At the PW91 level, a nanosheet of ordered Mg0.5Zn0.5Cl2 shows an electron affinity χ of 3.5 eV.